When the (100) facet of Al1 Mg2 Pd5 (space group Pbam) (8.1 Å thin film) is calculated with HISS, the calculated energy gap is 0.00 eV. When Cd1 Pb4 Te5 (space group Immm) is calculated with r²SCAN, the calculated energy gap is 0.34 eV. When the (001) facet of Cu1 O8 P2 Sr2 (space group C2/m) (6.3 Å thin film) is calculated with HSE06 (remark: not the ground state), the calculated energy gap is 3.68 eV. When As1 Ga1 In1 Sb1 (space group P3m1) is calculated with GAM, the calculated energy gap is 0.00 eV.